DFT results

CoPd3Au2Sn8 [Pm] / r2SCAN / calculated density 9.608 g/cc / mean nearest-neighbour (NN) spacing 2.691 Å / lattice constant a 7.500 Å / lattice parameter b 4.311 Å / lattice constant c 9.530 Å / β (conventional cell) 105.0 °
Mn4Fe2PbGa [P-4m2] / PBEsol (remark: not the ground state; doubtful: the cells may be in different spin or electronic states, so their differences needn't come from the stated change) / calculated density 9.974 g/cc / mean nearest-neighbour (NN) spacing 2.528 Å / lattice constant a 3.778 Å / lattice constant c 7.097 Å / mean Ga-site bond distance (CN = 8) 2.481 Å
Cu3Tl2SeS [R3m] / PBEsol / calculated density 8.568 g/cc / mean nearest-neighbour (NN) spacing 2.413 Å / lattice constant a 5.750 Å / lattice constant c 14.43 Å / mean Cu-site bond distance (CN = 2) 2.259 Å
Cu3AsS4 [Amm2] / r2SCAN / calculated density 4.440 g/cc / mean nearest-neighbour (NN) spacing 2.260 Å [measured: Cu3AsS4 (enargite, Pmn21): density 4.5 g/cm³]